Calculated properties

Calculations on Li3NbO4 (I4/mmm, No. 139) with HISS+SOC yield a calculated Eg^dir of 3.512 eV.
Calculations on the Cl_{Se} defect in CuGa2AsSe2 (I-4m2, No. 119) (1 in 10) with vdW-DF2 (remark: doubtful: it includes the strain energy of another functional's geometry) yield an energy of substitution of -0.18 eV.